Formula	Space group	Case	Method	Remark	Result
oxygen interstitial (O_i) in amorphous In-Zn oxide with In:Zn = 5:1	-	site-averaged	r2SCAN + transition-state theory	a learned potential made the glass; not checked against measurements; it may sooner change its charge at most sites; a lower hop is often missed	log10 of the lowest-barrier hop's rate per second (charge -2, the spare oxide ion moves on, at 100 °C) 1.6; log10 of the lowest-barrier hop's rate per second (charge -2, the spare oxide ion moves on, at 250 °C) 4.9; log10 of the lowest-barrier hop's rate per second (charge -2, the spare oxide ion moves on, at 400 °C) 6.7
reaction MoH2(cyclo[CCHCHCHCH])(Cp)* → MoH2(Cp)* + cyclo[CCHCHCHCH]* on Si-terminated hexagonal MoSi2(10-11)	-	-	optB88-vdW//rev-vdW-DF2	the same calculation in rev-vdW-DF2 missed its lab check	activation barrier from the adsorbed reactant 0.26 eV
supported Pt_5 cluster on bare RuAl(110)	-	adsorbed without reacting with the surface	r2SCAN+rVV10	this method missed its lab check; a larger cell may hold a lower, longer shape; the slab's magnetism may be an artefact	energy of the heaped or upright form less the flat-lying form 1.48 eV
zinc blende GaSb	-	O on the Sb site, charge state +1	r²SCAN	such values missed their lab check, which had only other elements; one k-point can split like atoms by about 0.3 eV	initial-state Ga 2p binding-energy shift from the perfect crystal (mean over 3 atoms 2.0 Å from the defect's centre) 0.79 eV; initial-state Sb 3d binding-energy shift from the perfect crystal (mean over 3 atoms 3.8 Å from the defect's centre) 0.14 eV; initial-state Ga 2p binding-energy shift from the perfect crystal (one atom 3.9 Å from the defect's centre) 0.77 eV; initial-state Sb 3d binding-energy shift from the perfect crystal (mean over 6 atoms 4.2 Å from the defect's centre) 0.20 eV; initial-state Ga 2p binding-energy shift from the perfect crystal (mean over 2 atoms 4.6 Å from the defect's centre) 0.05 eV; initial-state Sb 3d binding-energy shift from the perfect crystal (mean over 3 atoms 5.0 Å from the defect's centre) 0.27 eV
zinc blende ZnSe	F-43m	As on the Zn site, +1 charge state, 1 × 10²⁰ defects per cm³, excluding phonon scattering by free carriers	r2SCAN + T-matrix and Boltzmann transport	this method missed its lab check on dopants that give free carriers; the defect's scattering is probably a little low	lattice thermal conductivity at 200 K 14.9 W/(m K); lattice thermal conductivity at 400 K 8.48 W/(m K); lattice thermal conductivity at 600 K 5.81 W/(m K)
HfSiO4	I41/amd	P on Si's site next to Y on Hf's site, in its lowest form at each charge	HSE06	not checked against measurements	change in formation energy at a hydrostatic volume change of -1.5% (charge 0) 145 meV; change in formation energy at a hydrostatic volume change of +1.5% (charge 0) -146 meV; change in formation energy at -2% biaxial strain in the (001) plane (charge 0) 361 meV; change in formation energy at +2% biaxial strain in the (001) plane (charge 0) -362 meV; change in formation energy at -1% strain under uniaxial stress along [100] in the most favourable orientation (charge 0) 85 meV; change in formation energy at +1% strain under uniaxial stress along [100] in the most favourable orientation (charge 0) -87 meV
low quartz (SiO2)	-	defect pair of Sn on the Si site and H at an interstitial site, N↑ − N↓ equivalent to 0 μB at q = +1 and 1 μB at q = 0	HISS	such values missed their lab check	relaxation energy (charge +1, from the geometry of charge 0) 2.37 eV; relaxation energy (charge 0, from the geometry of charge +1) 2.13 eV
otherwise H-terminated 3C-SiC(001)-(2×1) surface	-	reaction SiF4(g) → SiF3* + F* (dissociative adsorption) at the two atoms of one dimer (bare Si and bare Si), periodic surface cell, 1.52 nm²	transition-state theory on rev-vdW-DF2//r2SCAN+rVV10	r2SCAN+rVV10 missed its lab check on barriers	log10 of the rate of crossing the barrier in s⁻¹ (from the gas at 1 Torr, per free site, 1100 °C) 2.2; log10 of the rate of crossing the barrier in s⁻¹ (from the gas at 1 Torr, per free site, 1350 °C) 2.3; log10 of the rate of crossing the barrier in s⁻¹ (from the gas at 1 Torr, per free site, 1600 °C) 2.4
corundum (Al2O3)	-	defect pair of C on the Al site and La on the Al site, charge +2, spin 1/2, about C1 symmetry, nucleus: La with 11 O at 2.14 to 3.05 Å, part of the defect, 2.14 Å from the atom with the most spin	HSE06	the isotropic part lacks core polarization	principal ¹³⁹La hyperfine value (smallest in size) 27.8 MHz; principal ¹³⁹La hyperfine value (middle in size) 28.7 MHz; principal ¹³⁹La hyperfine value (largest in size) 232 MHz
amorphous In2O3	-	O atom (of a hydroxyl; neighbours In at 2.08 Å (which has 4 O), In at 2.31 Å (5 O); H at 0.968 Å; 0.97 Å from the defect) at interstitial H (charge -1; as a hydroxyl; nearest metals In at 2.7 Å, In at 2.8 Å, In at 2.9 Å, In at 3.2 Å and In at 3.7 Å)	HSE06 ΔSCF on r2SCAN geometries	a learned potential made the glass; metals trap two of the electrons, and in HSE06 such forms are almost never as stable as charge +1; without the cell's charged background, about 0.2 eV higher per unit of positive charge	core-level O 1s binding-energy shift (relative to its element's mean in the defect-free film) 0.90 eV
INT2 for cleavage of the Si-N bond of the SiBN model cluster SiF3-NHBH2 by HF plus H3O⁺ in aqueous solution	-	3 further explicit waters, etchant at 1 mol/L, its parts already together, associative path; at this point: adduct	B3LYP-D4/C-PCM	-	Si-N distance (bond to the leaving group) 2.007 Å
clean GaAs(001)-c(4×4)β, strained by −3.0% in its plane	-	neutral In atom on Ga's site, periodic surface cell, 1.20 nm²	r2SCAN+rVV10	this method missed its lab check	segregation energy from the ninth atomic layer to the third atomic layer (negative if favourable) -0.25 eV; segregation energy from the ninth atomic layer to the fifth atomic layer (negative if favourable) -0.05 eV; segregation energy from the ninth atomic layer to the seventh atomic layer (negative if favourable) -0.04 eV
CH2CCH* → CH2CC* + H* on θ-CuAl2(101) (Al/Cu-terminated)	-	-	r2SCAN+rVV10//rev-vdW-DF2	the same calculation in rev-vdW-DF2 missed its lab check	activation barrier from the adsorbed reactant 1.66 eV
monoclinic HfO2	P2_1/c	defect pair of Si on the Hf site and Cu at an interstitial site, charge 0, spin 1/2, about C1 symmetry, nucleus: O with 3 Hf at 2.04 to 2.21 Å and 1 Cu at 2.22 Å, 2.22 Å from the atom with the most spin	DD-PBE0 on HSE06 geometries	-	isotropic ¹⁷O hyperfine coupling a -28.7 MHz; axial ¹⁷O hyperfine coupling b (A∥ = a + 2b) -4.26 MHz; quadrupole coupling eQVzz/h of ¹⁷O -0.52 MHz; net spin on the atom (in its Voronoi cell) 0.030 electrons
Si dangling bond with three Si back-bonds in the near-interface region of Si(001) covered by HfO2	-	0.6 Å into the Si from interface 1, the upper (001) face of Si against HfO2, total charge -1, reaction: Si-H + H in a bond of the channel → bare Si + H2	HSE06	one path at one site in one model; the products have a lower arrangement; this method missed its lab check	reverse barrier 0.72 eV; reaction energy (final less initial state) 0.15 eV
solid Ca(C11H14F6NO3)2 (C11H14F6NO3 has SMILES CCOCCOCCN=C(C=C([O-])C(F)(F)F)C(F)(F)F)	-	hypothetical molecular crystal, packing as in the Ba analogue, space group P21, 4 formula units per primitive cell	rev-vdW-DF2	-	density 1.617 g/cm³; lattice constant along the unique axis 14.165 Å